Calculated properties

Si5C (space group Cm), substitutional aluminum impurity at the silicon site (Al(Si)) (site 3 of 10), substitution level 1/30 by DFT-r2SCAN => lattice constant a 11.86 Å, lattice constant b 3.532 Å, lattice constant c 10.32 Å, mean distance from the doped site to its 2 nearest neighbours 2.068 Å, change in volume per atom 0.147 %
Pd9Te16N2 (space group R3m), far configuration by DFT-r2SCAN => lattice constant a 11.82 Å, lattice constant c 16.04 Å, shortest distance between the two N atoms 5.455 Å
NpFe2Si2 (space group I4/mmm) by DFT-PBEsol => lattice constant a 3.907 Å, lattice constant c 9.283 Å, density 9.492 g/cm³, mean distance to the nearest neighbour 2.401 Å, shortest distance between two atoms 2.247 Å; vs experimental value: a = 3.87 Å (ThCr2Si2 type)
Ba2Ag4SbAs3 (space group C222) by DFT-PBEsol => lattice constant a 6.452 Å, lattice constant b 6.456 Å, lattice constant c 11.21 Å